Simulation summary

formula; space group; method; calculated band gap [eV]
AlSiGe2C3N; #6; HISS+SOC; 3.66
Mg2Cd3AuCu2; #21; HSE06 hybrid DFT; 0.00